- zeta-Sn$_{3}$Cu$_{10}$ (space group P6$_{3}$/m), Pb on the Sn site (Pb$_\text{Sn}$), substituted fraction x = 1/6: r²SCAN substitution energy E$_{sub}$ 0.8 eV
- Y$_{2}$SiSe(101) surface (space group I4$_{1}$/amd), 10.3 Å thin film: MS0 (remark: doubtful: it includes the strain energy of another functional's geometry) surface energy γ 0.9 J m⁻²
- InCu$_{5}$Au$_{6}$(001) surface (space group P2/m), 19.9 Å thin film: GGA-PBEsol surface energy γ 1.3 J m⁻²
- stannite-type HgCu$_{2}$SiTe$_{4}$, Ge on the Si site (Ge$_\text{Si}$), substituted fraction x = 1/5: HSE calculated width of the largest electronic gap close to E$_{F}$ 0.844 eV, calculated occupied-unoccupied gap 0.844 eV